Calculated properties

Within r²SCAN+rVV10, a surface O atom (bonded to Si, and to Mo of the adsorbate; 0.4 Å below the adsorbate-free surface's top heavy atom) beside the adsorbed product of the step O-H* + O-Mo(NtBu)2(NMe2)* → (O)2Mo(NtBu)2* + HNMe2 (earlier: Mo(NtBu)2(NMe2)2 binds at O-H and loses NMe2 as HNMe2) on OH-terminated amorphous SiO₂ (4.1 OH nm⁻²) (coverage = 0.69/nm2) (remark: one small patch, and a learned potential made the glass; the surface is metastable, as it has a lower form; the product may have lower forms) is found to have a bond length O-Si of 1.61 Å and a bond length O-Mo (to the adsorbate) of 1.97 Å.